Calculated properties

A two-dimensional structure of chloromagnesite (MgCl₂) (4 layers) was studied in HSE06+D3, where its ionization potential (IP) equals 9.09 eV.
Sn_{Si} in CdSiPAs (space group I2₁2₁2₁, No. 24) (1 in 10) was studied in DD-RSH-CAM, where its calculated largest energy gap near the Fermi level equals 1.776 eV and its calculated gap between the highest occupied and lowest unoccupied levels equals 1.776 eV.
Mo_{Ge} (next to 3 Co and 6 Ti) in TiCoGe (space group P31m, No. 157) (1 in 9) was studied in DFT-LDA, where its density of electronic states g(E) within roughly 0.4 eV on either side of the Fermi level equals 0.854 states/eV per atom, its total spin moment per cell equals 0.007 μ_B and its max. atomic spin moment m_s equals 0.001 μ_B.
Within r2SCAN meta-GGA, a (101)-oriented surface of BaMgAu (space group P4/nmm, No. 129) (15.9 Å film) is found to have a mean nearest-neighbour distance of 2.950 Å, a slab thickness between the outermost nuclei of 14.90 Å and a min. internuclear distance of 2.641 Å.
Re_{Mo} (next to 2 Mo, 8 Pt and 2 W) in WMoPt₂ (space group Pm, No. 6) (1 in 8) was studied in r2SCAN meta-GGA, where its density of electronic states g(E) within roughly 0.4 eV on either side of the Fermi level equals 0.725 states/eV per atom.
Within DFT (PBEsol), BaCu₂In (space group R3̄m, No. 166) is found to have a volume of 24.2 Å3/atom.
AcBr₂I (space group Cmcm, No. 63) was studied in HISS, where its calculated direct gap E_g,dir equals 4.278 eV.
Within r2SCAN-L, neutral V_{Zr} (next to 6 Al, 7 Au and 1 Ni) in Zr₂NiAu₃Al₂ (space group P3m1, No. 156) (32-atom cell, from the pure elements) (remark: doubtful: it includes the strain energy of another functional's geometry) is found to have an energy of formation of 2.38 eV.
Within HSE06 hybrid DFT, a neutral Ca-on-Ba antisite in BaCaMnTe3 (space group Cmcm) (36-atom cell) (remark: not the ground state) is found to have a calculated largest energy gap near the Fermi level of 1.673 eV, a calculated gap between the highest occupied and lowest unoccupied levels of 1.673 eV, a total spin moment per cell of 30 μ_B and a max. atomic spin moment m_s of 4.588 μ_B.
W_{Zr} in baddeleyite (ZrO₂) (1 in 8) was studied in AM05 (remark: doubtful: differences from other cells or methods may come from unequal k-meshes, smearings or other settings), where its max. atomic spin moment m_s equals 1.511 μ_B.
Within PET-OMat-S (machine-learned potential), MnSbTe (space group P2₁/c, No. 14) is found to have a volume of 21.4 Å3/atom.
IrCu (space group P4/nmm) was studied in r2SCAN+SOC, where its calculated VBM–CBM gap equals 0.00 eV.
The (110) surface of NiAu2 (space group I4/mmm) (4.0 Å film) was studied in DFT-LDA, where its net magnetic moment μ equals 0.14 μB per atom.
Within PET-OMAD-S (machine-learned potential), BaAuGa (space group P2₁3, No. 198) is found to have a G_VRH of 5.75 GPa, a VRH-averaged elastic modulus E of 16.62 GPa, a C11 of 52.06 GPa, a C12 of 48.06 GPa, a C44 of 11.27 GPa and a ν (Hill average) of 0.444.
W₃ReS₇Se (space group P3m1, No. 156) was studied in GFN1-xTB (tight binding), where its density of electronic states g(E) within roughly 0.4 eV on either side of the Fermi level equals 0.284 states/eV per atom.
Within HSE06 hybrid DFT, a (001)-oriented surface of GaTaO₄ (space group C2/m, No. 12) (12.8 Å film) is found to have a specific surface energy of 0.43 J m-2.